| Formula | System | Theory | Remark | Result |
|---|---|---|---|---|
| decomposition of adsorbed Ir(CH2CH)(C2H4) to adsorbed Ir(C2H4) and adsorbed CH2CH on the Ir(100) surface | - | harmonic transition-state theory on optB88-vdW//rev-vdW-DF2 | the same calculation in rev-vdW-DF2 missed its lab check on barriers | log10(kf/s⁻¹) at 200 °C 9.6; log10(kf/s⁻¹) at 300 °C 10.1; log10(kf/s⁻¹) at 400 °C 10.5; base-10 logarithm of the per-site reverse rate constant in s⁻¹ at 300 °C and unit coverages 8.2 |
| the reaction CH3OH* → CH3* + OH* on Mo(110) precovered with 12.5 CO per nm² | 1.12 nm² cell | harmonic transition-state theory on rev-vdW-DF2 | this method missed its lab check on clean surfaces' barriers | log10(kf/s⁻¹) at 200 °C 0.6; log10(kf/s⁻¹) at 300 °C 2.8; log10(kf/s⁻¹) at 400 °C 4.3; base-10 logarithm of the per-site reverse rate constant in s⁻¹ at 300 °C and unit coverages -4.0; log10 of the unblocked reaction probability per gas-surface encounter at 300 °C (no blocking by the layer) -10.8 |